First-principles data

Q: What does SOGGA give for Rb substituting for Ba (site 1 of 2) in 9R-BaRuO3 in R-3m (16.7% Rb)?
A: The average DOS within approximately ±0.4 eV of the Fermi level is 0.573 states/eV per atom.

Q: What does HSE06 give for a neutral silicon vacancy (VSi) (site 2 of 9) in ordered Sn₀.₂₅Si₀.₇₅ in Pm (24-atom supercell)?
A: The average DOS within approximately ±0.4 eV of the Fermi level is 0.151 states/eV per atom.